DFT results

unsupported (010) nanosheet comprising 6 cationic layers of orthorhombic Pca21-HfO<sub>2</sub>, polar axis c, with 2 × (O replaced by NH) on each face per 26 Å² cell; r2SCAN+rVV10 (remark: not checked against measurements); longitudinal surface stress along the 5.04 Å edge of the surface cell (negative if compressive) -6.05 N/m; surface stress ⊥ 5.04 Å cell edge (+ tensile, − compressive) -0.76 N/m; magnitude of the surface shear stress along the 5.04 Å cell edge 0.71 N/m